Calculated properties

Crystal, Symmetry, Functional, Remark, Result, expt.
Ca2Si(011) (Pnma)/BN(110) (F-43m) stack, -, r²SCAN+rVV10 with HSE06 band edges, -, valence band step from BN to Ca2Si 3.64 eV; conduction band step from BN to Ca2Si -1.48 eV, -
Au gate on amorphous ZrO2, -, r2SCAN, a learned potential made the glass; this method failed a lab check: effective work function on HfO₂, "Φ_m,eff 4.90 eV", -
Pnna SnWO4(010) on P63/mmc WSe2(0001), -, r²SCAN+rVV10, -, work per unit area to separate the interface into two free surfaces 0.202 J/m²; shortest nearest-neighbour distance across the interface 3.54 Å; interface dipole potential 0.0826 eV, -
BiI3(0001) (R-3)/In2Ge2O7(010) (C2/m) stack, -, r²SCAN+rVV10, -, work per unit area to separate the interface into two free surfaces 0.374 J/m²; shortest nearest-neighbour distance across the interface 2.93 Å; interface dipole potential -0.692 eV, -
SrMnO3(110) (Pm-3m)/BP(110) (F-43m) stack, -, r²SCAN+rVV10 with HSE06 band edges, -, valence band step from BP to SrMnO3 -1.01 eV; conduction band step from BP to SrMnO3 -1.01 eV, -
Fd-3m YNi2(100) on P63mc GaN(10-10), -, r²SCAN+rVV10, this method failed a lab check: work of separation, work per unit area to separate the interface into two free surfaces 2.89 J/m², -
InP(110) (F-43m)/ScAlN2(010) (Pmc21) [wurtzite (10-10)] stack, -, r²SCAN+rVV10 with HSE06 band edges, -, valence band step from ScAlN2 to InP 1.17 eV; conduction band step from ScAlN2 to InP -1.66 eV, -
Pb on CdTe(001), -, r²SCAN with HSE06 band edges, this method failed a lab check: a barrier's change between two contacts on one III–V crystal; this method failed a lab check: a barrier's change between two nitrides or other such compounds on Si or Ge, n-type Schottky barrier height 0.285 eV; p-type Schottky barrier height 0.958 eV, "Pb on CdTe: Schottky barrier for electrons 0.68 eV (300 K, n-type; average where reported values spread)"
Ag2BaGeS4(100) (I-42m)/NaTmS2(0001) (R-3m) stack, -, r²SCAN+rVV10 with HSE06 band edges, 4f levels left out, valence band step from NaTmS2 to Ag2BaGeS4 -0.763 eV; conduction band step from NaTmS2 to Ag2BaGeS4 -2.30 eV, -
AgGaSe2(110) (I-42d)/CaSe(100) (Fm-3m) stack, -, r²SCAN+rVV10 with HSE06 band edges, -, valence band step from CaSe to AgGaSe2 0.502 eV; conduction band step from CaSe to AgGaSe2 -0.955 eV, -
TiSi2(010) (Fddd)/BaGeO3(001) (P212121) stack, -, r²SCAN+rVV10, this method failed a lab check: work of separation, work per unit area to separate the interface into two free surfaces 0.940 J/m², -
Ge(111)–Hf2Si interface, -, r2SCAN, -, interface energy per unit area 0.691 J/m², -
Co2AlSi2(11-20) (P-3m1)/TiC(100) (Fm-3m) stack, -, r²SCAN+rVV10, -, work per unit area to separate the interface into two free surfaces 2.51 J/m²; shortest nearest-neighbour distance across the interface 1.95 Å; Φ(Co2AlSi2) − Φ(TiC) 0.411 eV, -
Ag3PS4(010) (Pmn21)/CuAlS2(101) (I-42d) stack, -, r²SCAN+rVV10 with HSE06 band edges, -, valence band step from CuAlS2 to Ag3PS4 0.00315 eV; conduction band step from CuAlS2 to Ag3PS4 -0.836 eV, -
Im-3m Nb(111) on R-3c Al2O3(0001), -, r²SCAN+rVV10, -, shortest nearest-neighbour distance across the interface 2.31 Å; interface dipole potential 0.709 eV, -
Hf (hafnium), No. 225, r²SCAN+rVV10, -, adhesion energy per unit area on MgO(001) at the r²SCAN+rVV10 level 2.09 J/m², -
"Im-3m Nb(110) on Pnma YScO3(100), fit 2", -, r²SCAN+rVV10, -, shortest nearest-neighbour distance across the interface 2.04 Å; interface dipole potential 2.13 eV, -
P63/mmc MnTe(11-20) on P63mc CdSe(10-10), -, r²SCAN+rVV10 with HSE06 band edges, -, valence band step from CdSe to MnTe 1.24 eV; conduction band step from CdSe to MnTe 0.847 eV, -
Cmcm ScSi(010) on I-42d ZnGeAs2(110), -, r²SCAN+rVV10, this method failed a lab check: work of separation, work per unit area to separate the interface into two free surfaces 1.55 J/m², -
Sc2O3(100) (Ia-3)/HfZrO4(001) (P21) [ferroelectric hafnia (100)] stack, -, r²SCAN+rVV10, -, work per unit area to separate the interface into two free surfaces 1.86 J/m²; shortest nearest-neighbour distance across the interface 2.08 Å; interface dipole potential -0.339 eV, -
β-In0.25Ga1.75O3/β-Al0.75In0.5Ga0.75O3 on β-Al0.25In0.25Ga1.5O3(010), -, a dielectric-dependent hybrid with spin–orbit coupling, this method failed a lab check: barrier for holes, valence band step from β-Al0.75In0.5Ga0.75O3 to β-In0.25Ga1.75O3 -0.0530 eV, -
ZrTe2(0001) (P-3m1)/BaTiO3(100) (P4mm) stack, -, r²SCAN+rVV10, -, shortest nearest-neighbour distance across the interface 3.46 Å; interface dipole potential 1.80 eV, -
ZnSe (zinc selenide), -, DD-r²SCANH with spin-orbit coupling, -, calculated energy band gap 2.68 eV, band gap 2.67 eV (zincblende)
Fm-3m HfC(100) on P6222 NbSi2(10-10), -, r²SCAN+rVV10, -, work per unit area to separate the interface into two free surfaces 2.59 J/m²; shortest nearest-neighbour distance across the interface 1.94 Å; Φ(HfC) − Φ(NbSi2) 0.505 eV, -
"RbHoS2(11-20) (R-3m)/GeSe(100) (Pnma) stack, fit 2", -, r²SCAN+rVV10 with HSE06 band edges, 4f levels left out, valence band step from GeSe to RbHoS2 -1.14 eV; conduction band step from GeSe to RbHoS2 0.684 eV, -
1L PtSe2 on a ZrC(100) electrode, -, r²SCAN+rVV10 with HSE06 band edges, "this method failed a lab check: a barrier's change between two contacts, against spectra", n-type Schottky barrier height 0.439 eV; p-type Schottky barrier height 1.30 eV, -
Pd7Se4(010) (P21212)/HfS3(001) (P21/m) stack, -, r²SCAN+rVV10, this method failed a lab check: work of separation, work per unit area to separate the interface into two free surfaces 1.04 J/m², -
PtTe2 on HgI2, -, r²SCAN+rVV10, -, interlayer adhesion energy 10.8 meV/Å^2; interlayer separation 3.71 Å; interface dipole energy -0.0834 eV, -
TaNbAl6, P4/mmm, r2SCAN, -, total magnetic moment per atom 0.00 μB per atom, -
KSmS2(10-14) (R-3m)/Si3Ge(210) (P-4m2) [diamond structure (310)] stack, -, r²SCAN+rVV10, -, work per unit area to separate the interface into two free surfaces 0.712 J/m²; shortest nearest-neighbour distance across the interface 2.24 Å; interface dipole potential -1.14 eV, -
CuAlO2(10-10) (P63/mmc)/NaBr(100) (Fm-3m) stack, -, r²SCAN+rVV10, -, work per unit area to separate the interface into two free surfaces 0.311 J/m²; shortest nearest-neighbour distance across the interface 2.77 Å; interface dipole potential 0.432 eV, -
GaGeTe on phosphorene, -, r²SCAN+rVV10 with HSE06 band edges, -, conduction band step from phosphorene to GaGeTe 0.0258 eV, -